ordered HfSSe₀.₅Te₀.₅ in Cm (Cm chemical order, 30% hetero-pairs) was studied in BEEF-vdW (remark: doubtful: it includes the strain energy of another functional's geometry), where its energy relative to the Pm ordering with 60% unlike pairs equals -8.438 meV per atom.